First-principles data

Calculations on the reaction InCl3(PEt3)* + PEt3(g) → InCl3(PEt3)2* at a top In atom (originally bonded to 5 O) on adsorbate-free In2O3(111) (bixbyite) (1.78 nm² slab cell) with rev-vdW-DF2//r2SCAN+rVV10 (remark: not checked against measurements; a state may be metastable) yield an energy of reaction for ligand uptake of -0.81 eV.
Calculations on Mo(ads) on Mo(321) (F precoverage: 5.4 atoms per nm²) (slab cell with a surface area of 1.11 nm²) with RPBE//rev-vdW-DF2 (remark: the same calculation in rev-vdW-DF2 missed its lab check on clean surfaces) yield an E_form relative to bulk Mo of 1.05 eV and a change in adsorption energy relative to the clean surface (positive = weaker binding) of 0.55 eV.
With ωB97X-D3(BJ), we obtain for gaseous Ru(allyl)I(CO) (name: (allyl)(carbonyl)iodoruthenium) a shortest center-to-ligand Ru-C distance of 1.788 angstrom, a longest Ru–C distance from the central atom to a ligand of 2.139 angstrom, an interatomic distance d(Ru-I) of 2.546 angstrom, a θ_C-Ru-I of 100 °, a C-Ru-allyl angle of 97 degrees and a I-Ru-allyl angle of 163 degrees.
Calculations on the reaction O-H* + HfCl4 → O-HfCl3* + HCl at a full inhibitor layer of butylamine (bound by BuNH2 + OH* → C4H10N* + H2O; 4.2 per nm²), less one molecule per cell, on a-HfO2 with a surface OH coverage of 6.7 per nm² (at a gas pressure of 10 Pa, in a 1.19 nm² simulation cell) with transition-state theory on rev-vdW-DF2//r2SCAN+rVV10 (remark: not checked against measurements; an unconfirmed saddle; one patch of a glass that a learned potential made; with estimated vibrations) yield a kB T² d ln k/dT for the reaction from the adsorbed state at 250 °C of 0.99 eV, a decadic logarithm of the rate coefficient in s⁻¹ for reaction out of the adsorbed state at 250 °C of 3.6, a log10 of the rate constant of the reverse reaction in s⁻¹ at 250 °C of 11.9 and a log10 of the reaction probability at 250 °C of 0.0.
Calculations on F atom transfer from adsorbed MoF4 to the Si-terminated Mo5Si3(110) surface, leaving MoF3* with harmonic transition-state theory on rev-vdW-DF2 (remark: this method missed its lab check on barriers; the saddle is mainly another motion than the bond's breaking; further bonds break past the saddle) yield a log10(k1/s⁻¹), forward step, T = 200 °C of 10.4, a log10(k1/s⁻¹), forward step, T = 300 °C of 10.7, a log10(k1/s⁻¹), forward step, T = 400 °C of 11.0 and a 300 °C reverse rate constant per site at unit coverages, log10(k/s⁻¹) of 3.9.
Calculations on Cl on O's site in amorphous InGaZnO4 (cooled at 3 K/ps) with HSE06 (relaxed in HSE06) (remark: a learned potential made the glass; not checked against measurements) yield a standard deviation across sites of the reaction energy ΔE for V_O (q = 0) + ½Cl2 → filled vacancy (q = +1) at EF = E_CBM of 0.58 eV and a standard deviation across sites of the reaction energy ΔE for V_O (q = +2) + ½Cl2 → filled vacancy (q = +1) at EF = E_CBM of 0.72 eV.
Calculations on gaseous C3F3⁺ (singlet, cation of: trifluoropropargyl radical) with ωB97X-D3(BJ) yield a zero-point vibrational energy of 0.665 eV, a lowest harmonic vibrational frequency of 99 1/cm and a highest ν_harm of 2424 1/cm.
Calculations on the Zn-O cleavage step in wet etching of In, Ga, Zn or Sn oxide (e.g. IGZO or ITO) with aqueous HF (cluster model Zn(OH)(H2O)2-OSn(OH)3) (3 additional explicit waters, etchant concentration 1 mol/L, via initial coordination of the entering group to the metal) with ωB97M-V/C-PCM//B3LYP-D4 (remark: this method missed its lab check; the change with temperature is unreliable; the metal has fewer neighbors than in many solids, so may react far more easily than its film; the metal may hold too few waters; ωB97M-V's barriers on metals are below measured ones; forms with a further bridge, which can be much lower, were left out) yield a common logarithm of the transition-state theory (TST) rate per bond per second in 1 molar etchant at 80 °C of 5.3.
With r2SCAN ΔSCF on r2SCAN+rVV10 geometries, we obtain for a C atom (in C3H9Si; bonded to 3 H and Si; C-Si 1.87 Å) of the adsorbed product of the step SiMe3(NMe2) → SiMe3* + NMe2* on clean (0001) surface of β-Si3N4 (θ = 0.67 nm⁻²) (remark: its lab check passed, but had no case like this; the surface is metastable, as it has a lower form; the product may have lower forms) a C 1s BE (vs. E_vac of the adsorbate-free surface, one-point calibration to experiment) of 289.77 eV.
Calculations on the reaction MoCl5 → MoCl4* + Cl* at a full inhibitor layer of butylphosphonic acid (bound by BuPO3H2 → PC4H10O3* + ½ H2; 5.4 per nm²), less one molecule per cell, on bare (111) face of copper (at a gas pressure of 10 Pa, in a 1.48 nm² simulation cell) with transition-state theory on optB88-vdW//r2SCAN+rVV10 (remark: not checked against measurements; each molecule is taken to wait as the bound ion; from a constrained structure, not a true saddle; the inhibitors move aside, over an unknown barrier; the reference layer relaxed to a lower form; the top may be a constrained point on the way into the layer; with estimated vibrations) yield a log10 of the rate constant of the reverse reaction in s⁻¹ at 400 °C of 5.2.
With r2SCAN+rVV10, we obtain for the etch step (*Si)GeH(OH)2 → *SiH + Ge(OH)2(g) (Ge(OH)2 leaving) on Si(111), with one H on each top Si atom (1.15 nm² cell) a ΔE_ZPE for the activation barrier of -0.07 eV and a ΔZPE of reaction with the products at infinite separation of -0.03 eV.
Calculations on GaMe3 adsorbed on amorphous SiO2 with 4.1 OH per nm² (intact molecule, surface coverage 0.69 nm^-2) with CCSD(T)-corrected RPA+rSE//r2SCAN+rVV10 (remark: not checked against measurements; the cluster correction is less sure than usual; one small patch, and a learned potential made the glass; the surface is metastable, as it has a lower form) yield a ΔE_ads (negative means binding) of -0.67 eV.
With RPBE on r2SCAN geometries, we obtain for Sn on Ag's site at the top of the slip by 1/6[11-2] on (111) in Ag in Fm-3m (remark: not checked against measurements) an E_seg at the site nearest the fault plane, negative for binding of -0.035 eV.
Calculations on CH3N* dissociation to CH2N* + H* at the (0001) surface of ruthenium with r2SCAN+rVV10//rev-vdW-DF2 (remark: the same calculation in rev-vdW-DF2 missed its lab check) yield a forward activation barrier from the adsorbed reactant of 0.64 eV.
Calculations on ZrCuSi in Pnma (r2SCAN structure, axes b < a < c) with HSE06 yield a specific Sharvin conductance, (111) plane of 0.362 ×10¹⁵ S/m².
With ωB97M-V/SMD//B3LYP-D4 with no outer waters, we obtain for the neutral complex [Ti(C4H3O5)(OH)(H2O)2] in water (distorted octahedral, singlet, ligand bound by 1 alcohol O and 2 carboxyl O; ligand, in any protonation state: L-malate) an IAO net charge q(Ti) of 1.49 e, an intrinsic atomic orbital charge on the L-malate ligand of -1.60 e, an IAO charge on the hydroxide ligand of -0.29 e, a mean IAO charge of the aqua ligands of 0.20 e and an intrinsic atomic orbital (IAO) charge of the most positive hydrogen of 0.445 e.